DFT (LDA) predicts that Ba-doped m-HfO<sub>2</sub> (P21/c), 6.25 cat% Ba, with 3.12% compensating O vacancies (coherent with the (111) plane of the polar phase at 0% biaxial strain, in its own most stable orientation, one SQS supercell (Hf<sub>30</sub>Ba<sub>2</sub>O<sub>62</sub>)) (remark: not checked against measurements; the monoclinic phase is strongly distorted) has a shortest edge of the pseudocubic cell of 5.040 Å, a middle edge of the pseudocubic cell of 5.126 Å and a longest edge of the pseudocubic cell of 5.317 Å.
DFT-r2SCAN predicts that antipolar o-Hf<sub>0.5</sub>Zr<sub>0.5</sub>O<sub>2</sub> (Pbca) doped with 3.12 cat.% Al and with H on 1.56% of the anion sites (fully relaxed Zr<sub>16</sub>Hf<sub>15</sub>AlO<sub>63</sub>H supercell, one special quasi-random structure) (remark: not checked against measurements) has a shortest edge of the pseudocubic cell of 5.017 Å, a middle edge of the pseudocubic cell of 5.064 Å and a longest edge of the pseudocubic cell of 5.234 Å.
DFT-r2SCAN predicts that antipolar o-ZrO<sub>2</sub> (Pbca) with 6.25% Ca cation substitution compensated by 3.12% vacancies on the O sublattice (coherent with the (111) plane of the polar phase at +2% biaxial strain, in its own most stable orientation, one SQS supercell (Zr<sub>30</sub>Ca<sub>2</sub>O<sub>62</sub>)) (remark: not checked against measurements) has a shortest edge of the pseudocubic cell of 5.113 Å, a middle edge of the pseudocubic cell of 5.173 Å and a longest edge of the pseudocubic cell of 5.304 Å.
r2SCAN+rVV10 predicts that non-polar orthorhombic (Pbcn) ZrO2 with S on 6.25% of the anion sites (supercell of Zr<sub>32</sub>O<sub>60</sub>S<sub>4</sub>, σ<sub>ij</sub> = 0 for all components) (remark: not checked against measurements) has a shortest edge of the pseudocubic cell of 5.091 Å, a middle edge of the pseudocubic cell of 5.251 Å and a longest edge of the pseudocubic cell of 5.643 Å.
DFT (LDA) gives Sc-doped polar orthorhombic HfO<sub>2</sub> (Pca2₁) with Sc on 6.25% of cation sites and charge-compensating vacancies on 1.56% of O sites (coherent with the (001) plane of the polar phase at +3% biaxial strain, in its own most stable orientation, one SQS supercell (Hf<sub>30</sub>Sc<sub>2</sub>O<sub>63</sub>)) (remark: not checked against measurements) a shortest edge of the pseudocubic cell of 4.879 Å, a middle edge of the pseudocubic cell of 5.126 Å and a longest edge of the pseudocubic cell of 5.329 Å.
DFT-PBEsol predicts that (Mg, W):ZrO<sub>2</sub>, antipolar orthorhombic Pbca, Mg/(all cations) = 6.25%, W/(all cations) = 6.25% (fully relaxed Zr<sub>28</sub>Mg<sub>2</sub>W<sub>2</sub>O<sub>64</sub> supercell, one special quasi-random structure) (remark: not checked against measurements) has a shortest edge of the pseudocubic cell of 5.002 Å, a middle edge of the pseudocubic cell of 5.059 Å and a longest edge of the pseudocubic cell of 5.226 Å.
DFT (LDA) predicts that polar orthorhombic (Pca21) Hf0.5Zr0.5O2 with Ba on 3.12% of the cation sites and compensating vacancies on 1.56% of the O sites (clamped to the polar phase's (001) plane at +3% biaxial strain, in its own lowest orientation, one quasi-random Zr16Hf15BaO63 cell) (remark: not checked against measurements) has a shortest edge of the pseudocubic cell of 4.904 Å, a middle edge of the pseudocubic cell of 5.149 Å and a longest edge of the pseudocubic cell of 5.374 Å.
DFT-HSE06 predicts that Ho-doped, O-deficient tetragonal HfO<sub>2</sub> (P42/nmc) with Ho on 12.5% of cation sites and compensating vacancies on 3.12% of O sites (fully relaxed Hf<sub>28</sub>Ho<sub>4</sub>O<sub>62</sub> supercell, one special quasi-random structure) (remark: not checked against measurements; the tetragonal cell is distorted, and is tetragonal only on average) has a shortest edge of the pseudocubic cell of 5.116 Å, a middle edge of the pseudocubic cell of 5.120 Å and a longest edge of the pseudocubic cell of 5.137 Å.
r2SCAN+rVV10 predicts that polar orthorhombic HfO<sub>2</sub> (space group 29) with a cation-site Ce fraction of 6.25% (coherent with the (001) plane of the polar phase at +1% biaxial strain, in its own most stable orientation, one SQS supercell (Hf<sub>30</sub>Ce<sub>2</sub>O<sub>64</sub>)) (remark: not checked against measurements) has a shortest edge of the pseudocubic cell of 5.019 Å, a middle edge of the pseudocubic cell of 5.097 Å and a longest edge of the pseudocubic cell of 5.304 Å.
DFT (LDA) gives cation–anion co-doped tetragonal Hf<sub>0.5</sub>Zr<sub>0.5</sub>O<sub>2</sub> (P42/nmc) with Ta on 12.5% of cation sites and N on 6.25% of anion sites (fully relaxed Hf<sub>14</sub>Zr<sub>14</sub>Ta<sub>4</sub>O<sub>60</sub>N<sub>4</sub> supercell, one special quasi-random structure) (remark: not checked against measurements; the tetragonal cell is distorted, and is tetragonal only on average) a shortest edge of the pseudocubic cell of 5.005 Å, a middle edge of the pseudocubic cell of 5.033 Å and a longest edge of the pseudocubic cell of 5.122 Å.
DFT (LDA) predicts that (Y, Mo):ZrO<sub>2</sub>, antipolar orthorhombic Pbca, Y/(all cations) = 6.25%, Mo/(all cations) = 3.12% (fully relaxed Zr<sub>29</sub>Y<sub>2</sub>MoO<sub>64</sub> supercell, one special quasi-random structure) (remark: not checked against measurements) has a shortest edge of the pseudocubic cell of 4.998 Å, a middle edge of the pseudocubic cell of 5.041 Å and a longest edge of the pseudocubic cell of 5.216 Å.
r2SCAN+rVV10 predicts that (Sr, Nb):HfO<sub>2</sub>, antipolar orthorhombic Pbca, Sr/(all cations) = 3.12%, Nb/(all cations) = 6.25% (fully relaxed Hf<sub>29</sub>Nb<sub>2</sub>SrO<sub>64</sub> supercell, one special quasi-random structure) (remark: not checked against measurements) has a shortest edge of the pseudocubic cell of 5.000 Å, a middle edge of the pseudocubic cell of 5.059 Å and a longest edge of the pseudocubic cell of 5.227 Å.
DFT-PBEsol gives m-phase HfO<sub>2</sub> (P21/c) containing yttrium at 9.38% and vanadium at 9.38% of all cations (fully relaxed Hf<sub>26</sub>Y<sub>3</sub>V<sub>3</sub>O<sub>64</sub> supercell, one special quasi-random structure) (remark: not checked against measurements) a shortest edge of the pseudocubic cell of 5.095 Å, a middle edge of the pseudocubic cell of 5.150 Å and a longest edge of the pseudocubic cell of 5.321 Å.
DFT (LDA) predicts that antipolar o-HfO<sub>2</sub> (Pbca) with 6.25% Nd cation substitution compensated by 1.56% vacancies on the O sublattice (coherent with the (111) plane of the polar phase at +2% biaxial strain, in its own most stable orientation, one SQS supercell (Hf<sub>30</sub>Nd<sub>2</sub>O<sub>63</sub>)) (remark: not checked against measurements) has a shortest edge of the pseudocubic cell of 5.046 Å, a middle edge of the pseudocubic cell of 5.056 Å and a longest edge of the pseudocubic cell of 5.232 Å.
r2SCAN+rVV10 gives antipolar orthorhombic (Pbca) HfO2 with La on 12.5% of the cation sites and compensating vacancies on 3.12% of the O sites (clamped to the polar phase's (111) plane at -2% biaxial strain, in its own lowest orientation, one quasi-random Hf28La4O62 cell) (remark: not checked against measurements) a shortest edge of the pseudocubic cell of 5.016 Å, a middle edge of the pseudocubic cell of 5.125 Å and a longest edge of the pseudocubic cell of 5.245 Å.
DFT (LDA) predicts that Sr-doped polar orthorhombic HfO<sub>2</sub> (Pca2₁) with Sr on 6.25% of cation sites and charge-compensating vacancies on 3.12% of O sites (coherent with the (111) plane of the polar phase at 0% biaxial strain, in its own most stable orientation, one SQS supercell (Hf<sub>30</sub>Sr<sub>2</sub>O<sub>62</sub>)) (remark: not checked against measurements) has a shortest edge of the pseudocubic cell of 4.981 Å, a middle edge of the pseudocubic cell of 5.048 Å and a longest edge of the pseudocubic cell of 5.204 Å.